Calculated properties

Formula; Space group; Theory; Electron effective mass [m_0]
In4Te4SeS; P1; r2SCAN+rVV10; 0.18
ZnSiN₂; No. 26; r2SCAN meta-GGA; 0.34
dolomite-type BaTi(BO3)2; R-3; r2SCAN meta-GGA; 2.65
KAu₃S₂; No. 164; r2SCAN+rVV10; 0.43
NaMnAs; No. 129; r2SCAN meta-GGA; 1.36
Na₂CrAs; No. 63; r2SCAN+rVV10; 0.43
Hg₂WO₄; No. 15; r2SCAN+rVV10; 0.68
CsHgScI₆; No. 216; r2SCAN+rVV10; 0.17
LiMnBi; No. 129; r2SCAN+rVV10; 1.40
Sr2GaNbO6; I4/m; r2SCAN+rVV10; 1.87
TlCrGeS₄; No. 6; r2SCAN meta-GGA; 0.87
Li₅Cd₂O₄; No. 13; r2SCAN meta-GGA; 0.59